- Co diffusion along the Σ19 (331)[1-10] symmetric tilt grain boundary in fcc Cu: r²SCAN (remark: this method missed its lab check) energy of the segregated solute minus that at its most stable site in bulk Cu -0.01 eV